Computed values

With DFT-r2SCAN, we obtain for LiPO2F2 (C2/c) a formation enthalpy of -2.70 eV/atom.
Calculations on BaTi4Se8 (R-3m, #166) with r2SCAN+rVV10 yield a formation enthalpy of -1.49 eV/atom.
Calculations on SrAu3Zn (I4mm, #107) with DFT-r2SCAN yield a formation enthalpy of -0.55 eV/atom.
Calculations on ordered Hf0.5Ti1.5Ru (P4/mmm, #123) with DFT-r2SCAN yield a formation enthalpy of -0.53 eV/atom.
Calculations on CuAuO2 (P63/mmc, #194) with DFT-r2SCAN yield a formation enthalpy of -0.49 eV/atom.
Calculations on Ca2NiIrO6 (C2/m, #12) with r2SCAN+U yield a formation enthalpy of -2.00 eV/atom.
With r2SCAN+rVV10, we obtain for (NH4)2PaF7 (P21/c) a formation enthalpy of -2.05 eV/atom.
With DFT-r2SCAN, we obtain for Cs2CO3 (P63/mmc, #194) a formation enthalpy of -1.87 eV/atom. In the lab, Cs2CO3 (P21/c) shows a formation enthalpy of -1139.7 kJ/mol (298 K).
Calculations on Y3Rh9Sn3Ge2 (P-62m, #189) with DFT-r2SCAN yield a formation enthalpy of -0.84 eV/atom.
Calculations on Li3Al2CrO6 (C2/m, #12) with r2SCAN+U yield a formation enthalpy of -2.83 eV/atom.
With DFT-r2SCAN, we obtain for ZrFe2SiP (I4mm) a formation enthalpy of -0.69 eV/atom.
With DFT-r2SCAN, we obtain for Zr6As2N (C2/m, #12) a formation enthalpy of -1.15 eV/atom.
Calculations on ScPt3In2 (Cmmm, #65) with DFT-r2SCAN yield a formation enthalpy of -0.83 eV/atom.
Calculations on Fe5NiRh6 (Cmmm, #65) with DFT-r2SCAN yield a formation enthalpy of -0.20 eV/atom.
With r2SCAN+rVV10, we obtain for C46H26Cl6 (P-1) a formation enthalpy of 0.00 eV/atom.
With DFT-r2SCAN, we obtain for Li3Ga2 (R-3m, #166) a formation enthalpy of -0.35 eV/atom.
With r2SCAN+rVV10, we obtain for C12H16Br2MnN8 (C2/c, #15) a formation enthalpy of -0.11 eV/atom.
With DFT-r2SCAN, we obtain for Sc3InO (Cmcm, #63) a formation enthalpy of -1.56 eV/atom.
With DFT-r2SCAN, we obtain for ScZr4Zn (C2/c, #15) a formation enthalpy of -0.03 eV/atom.
Calculations on Sc4Ag3Ga (P4/mmm) with DFT-r2SCAN yield a formation enthalpy of -0.37 eV/atom.
With DFT-r2SCAN, we obtain for La2In8Ga (P4/mmm, #123) a formation enthalpy of -0.41 eV/atom.
Calculations on Sr2Pb2YCu3O8 (Pmna, #53) with DFT-r2SCAN yield a formation enthalpy of -1.93 eV/atom.
With r2SCAN+U, we obtain for CaMn2(P2O7)2 (P1, #1) a formation enthalpy of -2.46 eV/atom.
Calculations on C8H16N6NiO4 (P21/c, #14) with r2SCAN+rVV10 yield a formation enthalpy of -0.33 eV/atom.
Calculations on LiAcAsH (P4/nmm, #129) with DFT-r2SCAN yield a formation enthalpy of -1.13 eV/atom.
Calculations on TbNi3Ga2 (P6/mmm, #191) with DFT-r2SCAN yield a formation enthalpy of -0.56 eV/atom.
Calculations on CoRuSi (Pnma, #62) with DFT-r2SCAN yield a formation enthalpy of -0.34 eV/atom.
With DFT-r2SCAN, we obtain for Ba4Pd4In (P42/n, #86) a formation enthalpy of -0.54 eV/atom.
With DFT-r2SCAN, we obtain for AgPdInF6 (P42nm, #102) a formation enthalpy of -1.95 eV/atom.
With DFT-r2SCAN, we obtain for Ca5Ti2N6 (C2/c, #15) a formation enthalpy of -1.37 eV/atom.
Calculations on Li5Ca7Sn11 (Cmcm, #63) with DFT-r2SCAN yield a formation enthalpy of -0.57 eV/atom.
Calculations on La11Mg9Ag4 (Cmmm) with DFT-r2SCAN yield a formation enthalpy of -0.18 eV/atom.